MnSmCsSe₃ (space group Cmcm); r2SCAN+rVV10; bulk elastic modulus 27 GPa